GGA-PBEsol gives ordered In$_{0.875}$Ga$_{0.125}$P$_{0.625}$Sb$_{0.375}$ in R3m, no. 160 (+0.75% (0001) biaxial strain) a calculated bandgap of 0.00 eV.